Computed values

With WC, we obtain for CoNiSi4 in #12 a density of states within about 0.4 eV of the Fermi level of 0.186 states/eV per atom. With WC, we obtain for L11 PtCu in #166 a density of states within about 0.2 eV of the Fermi level of 0.445 states/eV per atom and a mean Fermi velocity of 7.213 10⁵ m/s. With r2SCAN+SOC, we obtain for an indium-on-tin substitution (InSn) in Cu3Sn in #194 (substituted fraction x = 1/6) a density of states within about 0.4 eV of the Fermi level of 0.262 states/eV per atom. With MACE-MPA-0+D3(BJ) (machine-learned potential), we obtain for a neutral Na vacancy in NaCdSb in Pnma (24-atom cell, from the pure elements) a formation energy of 1.40 eV.